Nb2MgO4 [Pnnm, orthorhombic], gap: G0W0, wavelength: 1550, thickness: 500 by r²SCAN with independent particles and G0W0's gap, at long wavelengths -> long-wavelength refractive index (IPA) 2.78, long-wavelength birefringence in the independent-particle approximation 0.965
CdGa4As4S [R3m] by TASK -> excess of the minimum direct energy gap over Eg (DFT, TASK functional) 0.00 eV
La3Cu3Bi4 [I-43d], temperature: 300, bands: hse06, carriers: holes, doping: 19 by strained cells' levels (r²SCAN, without spin-orbit coupling) -> valence-band deformation potential 1.3 eV
BiCuS2 [Pnma] by r²SCAN+rVV10 -> rigidity modulus 27 GPa, modulus of elasticity 70 GPa
Cu4S5 [I-42m, tetragonal] by r²SCAN+rVV10 -> V/N 15.4 Å³/atom
HfGe2O6 [P4_2/mnm, tetragonal], temperature: 300, grain: 20, mass of: Hf, mass: 72.6 by Boltzmann equation in PET-MAD, on a structure that the potential relaxed and DFT didn't, with Hf's mass set to 72.6 -> orientationally averaged κph at T = 300 K from the BTE with a machine-learned force field and an artificial mass for one element 16.13 W/(m·K), κL along the highest-κL direction with one element's mass modified (BTE, MLIP, 300 K) 19.84 W/(m·K), phonon thermal conductivity κph in the lowest-κ direction at 300 K, from the Boltzmann equation with an ML potential and a modified mass for one element 14.28 W/(m·K), ratio of maximum to minimum directional lattice thermal conductivity at 300 K from the Boltzmann transport equation with a machine learning potential and a modified atomic mass for one element 1.39, mean lattice thermal conductivity κl at 300 K from Boltzmann transport using an ML potential, with all elements monoisotopic and one assigned a different mass 16.42 W/(m·K), mean relative phonon linewidth at 300 K (BTE, machine-learning potential, one element's mass changed) 1.50 %
Ga12NiMg4 [Im-3m, cubic] by r2SCAN meta-GGA -> V/N 17.2 Å³/atom
Ba3Bi4O12 [P4/mmm] by r2SCAN meta-GGA -> mass density 7.63 g/cm³, energy relative to competing phases 9 meV/atom, atomization energy per atom 4.35 eV atom⁻¹, density of states at the Fermi level 0.08 per eV per atom